Simulation summary

Task: estimate the ωB97X-D3(BJ) result for gaseous WHCl5⁻ (doublet, anion of: pentachlorohydridotungsten).
Answer: d(W–H) 1.689 Å, length of the shortest bond between central W and ligand Cl 2.297 Å, longest centre–ligand distance r<sub>max</sub>(W–Cl) 2.363 Å, min ∠Cl-W-Cl 85 °, largest ∠Cl–W–Cl 173 ° and Cl-W-H bond angle (min.) 72 °